{"compound": "HfO2(-111) (monoclinic, clean surface)", "system": "surface Hf atom (bonded to H and 6 O; 0.8 Å below the adsorbate-free surface's top heavy atom) beside reacted SiH4 (split into SiH3 (on O) and H (on Hf)), surface coverage 0.76 nm⁻²", "method": "HSE06 ΔSCF on r²SCAN+rVV10 geometries", "remark": "its lab check passed, but had no case like this; other products may be lower; less sure for a transition metal in a compound", "EB(Hf 4f7/2) − EB(substrate Hf 4f7/2) [eV]": -0.49}